Computed values

Within r2SCAN+U, CoZr$_4$(AsO$_4$)$_6$ in P$\bar{1}$ (remark: the magnetic order is undecided) is found to have a maximum local magnetic moment of 2.54 μ_B, a μ$_{0M}$ of 0.06 T and an energy by which FM order is favored over the best competing order of 0.0 meV per magnetic atom.